Computed values

Calculations on the (10-11) surface plane of Ta5Nb2Ni6 (space group R-3m) (8.3-Å-thick slab) with DFT-PBEsol yield a surface energy of 3.0 J/m². With r2SCAN+SOC, we obtain for the (100) surface plane of Nb3WMo2 (space group Cmmm) (9.0-Å-thick slab) (remark: doubtful: it includes the strain energy of another functional's geometry) a surface energy of 2.7 J/m². Calculations on the (100) surface plane of AgBiSF2 (space group Cmcm) (5.7-Å-thick slab) with r2SCAN+SOC (remark: doubtful: it includes the strain energy of another functional's geometry) yield a surface energy of 0.4 J/m². With r2SCAN+rVV10, we obtain for the (010) surface plane of Sc2Ni2Zn (space group Immm) (10.2-Å-thick slab) a surface energy of 2.1 J/m². Calculations on the (110) surface plane of Ta5Fe (space group P4/mmm) (9.0-Å-thick slab) with DFT-HSE06 (remark: doubtful: it includes the strain energy of another functional's geometry) yield a surface energy of 2.6 J/m². Calculations on the (010) surface of InBi (space group Pmmn) (16.9 Å film) with vdW-DF-cx (remark: doubtful: it includes the strain energy of another functional's geometry) yield a surface energy of 0.5 J/m². Calculations on the (110) surface plane of YbCeSe3 (space group Cmcm) (15.2-Å-thick slab) with DFT-PBEsol yield a surface energy of 0.9 J/m². With DFT-HSE06, we obtain for the (001) surface of MgRh2Si (space group Cmcm) (10.5 Å film) (remark: doubtful: it includes the strain energy of another functional's geometry) a surface energy of 1.9 J/m². Calculations on the (010) surface of Rb2Se5 (space group C2/m) (8.5 Å film) with PET-OMat-S+D3(BJ) (machine-learned potential) yield a surface energy of 0.4 J/m². With HISS, we obtain for the (010) surface of LaO2 (space group Amm2) (5.6 Å film) (remark: doubtful: it includes the strain energy of another functional's geometry) a surface energy of 1.2 J/m². Calculations on the (110) surface plane of Hf2Zr2NbN5 (space group I4mm) (9.0-Å-thick slab) with HSE03 (remark: doubtful: it includes the strain energy of another functional's geometry) yield a surface energy of 1.5 J/m². Calculations on the (001) surface plane of Ir2NiO6 (space group P42/mnm) (9.2-Å-thick slab) with DFT-r2SCAN (remark: doubtful: it includes the strain energy of another functional's geometry) yield a surface energy of 2.6 J/m².